Calculations on the (11-20) surface of HgZn3S4 (P3m1, No. 156) (7.7 Å thick film) with r²SCAN+rVV10 yield an ionization potential of 6.3 eV.

Calculations on the (001) surface of RbO3 (P21/c, No. 14) (11.2 Å thick film) with DFT-PBEsol yield an ionization potential of 4.1 eV.

With HSE03, we obtain for a sheet of AgCrP2S6 (P2/c) (2 layers) (remark: not the ground state) an ionization potential of 6.5 eV.

Calculations on a sheet of RhTeBr (C2/m) (1 layer) with rVV10 yield an ionization potential of 5.5 eV.